compound  symmetry  functional  excess enthalpy over a mechanical mixture of Ibam Sr2ZnSb2 and Ibam Sr2ZnP2 [meV atom⁻¹]
Sr4Zn2SbP3  Cm  DFT-PBEsol  24.39